Crystal & Symmetry & System & Functional & Remark & Result \\
\hline
Nb3VO10 & P1 & - & HSE06 hybrid DFT & - & highest zone-center phonon frequency of the computed cell 1058 1/cm; V$_2$O$_5$–Nb$_2$O$_5$ mixing energy (Cc endmembers as reference) -13.11 meV/atom \\
GdSiO & C2/m & -1% strain applied along the [11$\bar{2}$0] axis & DFT (PBEsol) & - & highest zone-center phonon frequency of the computed cell 492.2 1/cm; largest atomic spin magnetic moment 6.797 μB; strain energy 0.892 meV/atom; uniaxial stress σ (positive in tension) -1.649 GPa \\
In$_2$SeBr$_4$ & I4/mmm & - & HSE06 hybrid DFT & - & highest zone-center phonon frequency of the computed cell 164.8 1/cm \\
Mg3ZnHg2O6 & Pm & - & HSE06 hybrid DFT & - & highest zone-center phonon frequency of the computed cell 714.1 1/cm; Zn$_2$HgO$_3$–Mg$_2$HgO$_3$ mixing energy (R$\bar{3}$m endmembers as reference) -1.232 meV/atom \\
ZrHfBr$_8$ & P2 & - & r2SCAN+D3(BJ) & - & highest zone-center phonon frequency of the computed cell 283.0 1/cm; ZrBr$_4$–HfBr$_4$ mixing energy (P2/c endmembers as reference) -0.090 meV/atom \\
In3P2As & C222 & - & DFT (PBEsol) & - & highest zone-center phonon frequency of the computed cell 320.1 1/cm \\
SnCd$_2$SiAsSb$_3$ & P1 & - & r2SCAN meta-GGA & - & highest zone-center phonon frequency of the computed cell 346.3 1/cm; Cd$_2$Sn$_2$AsSb$_3$–Cd$_2$Si$_2$AsSb$_3$ mixing energy (C2 endmembers as reference) 2.488 meV/atom \\
CaZnCl4 & I41/a & - & r2SCAN meta-GGA & - & highest zone-center phonon frequency of the computed cell 296.0 1/cm \\
AuCa$_2$Sb & I4/mmm & - & DFT-LDA & - & highest zone-center phonon frequency of the computed cell 236.9 1/cm \\
Zn$_2$OS & I$\bar{4}$2d & - & HSE06 hybrid DFT & - & highest zone-center phonon frequency of the computed cell 472.8 1/cm \\
Sn3Ge3SeSTe4 & Cm & - & PET-OMat-S (machine-learned potential) & doubtful: the cells may differ in a second way, such as a distortion that only some of them made, so their differences needn't come from the stated change & highest zone-center phonon frequency of the computed cell 203.4 1/cm; Sn$_3$Ge$_3$Se$_2$Te$_4$–Sn$_3$Ge$_3$S$_2$Te$_4$ mixing energy (Cm endmembers as reference) 0.867 meV/atom \\
Si$_6$SnC$_2$Ge$_3$ & Fmm2 & - & DFT-LDA & - & highest zone-center phonon frequency of the computed cell 706.4 1/cm \\
Fr2AgBiBr5Cl & I4mm & - & DFT (PBEsol) & - & highest zone-center phonon frequency of the computed cell 210.6 1/cm; Fr$_2$AgBiCl$_6$–Fr$_2$AgBiBr$_6$ mixing energy (Fm$\bar{3}$m endmembers as reference) 2.095 meV/atom \\
ZnSrBaAsSb & Pm & - & HSE06 hybrid DFT & - & highest zone-center phonon frequency of the computed cell 254.6 1/cm; Ba$_2$ZnAsSb–Sr$_2$ZnAsSb mixing energy (P21/m endmembers as reference) 3.907 meV/atom \\
Nb$_2$CrCN$_2$ & Immm & (010) biaxial strain, ε = +3% & PET-OMat-S (machine-learned potential) & - & highest zone-center phonon frequency of the computed cell 658.8 1/cm; strain energy 24.04 meV/atom; average in-plane normal stress (+ tensile, − compressive) 10.49 GPa \\
BiMg$_2$SrSb & Cmcm & - & r2SCAN meta-GGA & - & highest zone-center phonon frequency of the computed cell 304.6 1/cm \\
mercury titanate (HgTiO$_3$) & R$\bar{3}$ & - & CAM-B3LYP & - & highest zone-center phonon frequency of the computed cell 702.7 1/cm \\
AlIn$_4$N$_3$Sb$_2$ & Cm & - & PET-OMat-S (machine-learned potential) & - & highest zone-center phonon frequency of the computed cell 702.5 1/cm \\
PbSnCa$_6$NF & F$\bar{4}$3m & - & HSE06 hybrid DFT & - & highest zone-center phonon frequency of the computed cell 425.7 1/cm; Ca$_6$Pb$_2$NF–Ca$_6$Sn$_2$NF mixing energy (Fm$\bar{3}$m endmembers as reference) 0.273 meV/atom \\
ZnSbP & P1 & - & r2SCAN meta-GGA & - & highest zone-center phonon frequency of the computed cell 418.9 1/cm \\
Bi$_2$Li$_2$Rb$_3$K & Pm & - & r2SCAN meta-GGA & - & highest zone-center phonon frequency of the computed cell 415.6 1/cm; Rb$_2$LiBi–K$_2$LiBi mixing energy (Cmcm endmembers as reference) 2.332 meV/atom \\
Cs$_2$Sb$_2$STe$_2$Se & P1 & - & r2SCAN meta-GGA & - & highest zone-center phonon frequency of the computed cell 335.5 1/cm \\
Al$_2$ScRb$_3$Sb$_3$H$_3$ & R3 & - & r2SCAN meta-GGA & - & highest zone-center phonon frequency of the computed cell 1620 1/cm; RbScSbH–RbAlSbH mixing energy (P3m1 endmembers as reference) 17.25 meV/atom \\
tin sesquioxide (Sn$_2$O$_3$) & P2$_1$/c & - & r2SCAN meta-GGA & - & highest zone-center phonon frequency of the computed cell 647.7 1/cm \\
GaCaBa$_2$O & P4/mmm & - & SevenNet-l3i5 (machine-learned potential) & - & highest zone-center phonon frequency of the computed cell 233.7 1/cm \\
Ba2La2Cu2S4TeSe & Amm2 & - & PET-MAD-S 1.6 (machine-learned potential) & - & highest zone-center phonon frequency of the computed cell 274.2 1/cm \\
VScO$_2$Br$_2$ & Pmm2 & - & r2SCAN+D3(BJ) & - & highest zone-center phonon frequency of the computed cell 677.9 1/cm; largest atomic spin magnetic moment 1.656 μB; ScOBr–VOBr mixing energy (Pmmn endmembers as reference) 18.07 meV/atom \\
Cu2SiS2Te & Imm2 & - & r2SCAN meta-GGA & - & highest zone-center phonon frequency of the computed cell 523.7 1/cm \\
Rb3Cu2I5 & Immm & - & MACE-MPA-0 (machine-learned potential) & - & highest zone-center phonon frequency of the computed cell 156.1 1/cm \\
SnPb$_2$STe$_2$ & Cm & - & DFT (PBEsol) & - & highest zone-center phonon frequency of the computed cell 175.8 1/cm \\
Pb$_3$Sn$_5$O$_{12}$ & P1 & - & r2SCAN meta-GGA & - & highest zone-center phonon frequency of the computed cell 624.1 1/cm; Pb$_2$O$_3$–Sn$_2$O$_3$ mixing energy (P21/c endmembers as reference) 63.17 meV/atom \\
Cu$_2$Mg$_2$AsP & Imma & - & r2SCAN meta-GGA & - & highest zone-center phonon frequency of the computed cell 312.8 1/cm; MgCuAs–MgCuP mixing energy (P4/nmm endmembers as reference) 4.667 meV/atom \\